{"compound": "monoclinic hafnium oxide", "space_group": "P2₁/c", "system": "substitutional Pd impurity at the Hf site (Pd_Hf), charge +2, spin 1, about C1 symmetry, nucleus: O with 3 Hf at 2.16 to 2.22 Å, 2.61 Å from the atom with the most spin", "method": "PBEsol on HSE06 geometries", "isotropic ¹⁷O HFCC [MHz]": -12.0, "anisotropic ¹⁷O hyperfine coupling constant b (A∥ = a + 2b) [MHz]": -42.3, "nuclear quadrupole coupling constant of ¹⁷O [MHz]": -7.96, "atomic spin population (Voronoi partitioning) [electrons]": 0.553}
{"compound": "m-zirconia", "system": "C–La defect pair (C_O–La_Zr), charge 0, spin 1/2, on the O site with 4 Zr at a mean 2.21 Å, about C1 symmetry, nucleus: O with 3 Zr at 2.03 to 2.16 Å, 4.55 Å from the atom with the most spin", "method": "PBEsol on HSE06 geometries", "isotropic ¹⁷O HFCC [MHz]": -11.5, "anisotropic ¹⁷O hyperfine coupling constant b (A∥ = a + 2b) [MHz]": -2.62, "nuclear quadrupole coupling constant of ¹⁷O [MHz]": -0.73, "atomic spin population (Voronoi partitioning) [electrons]": 0.017}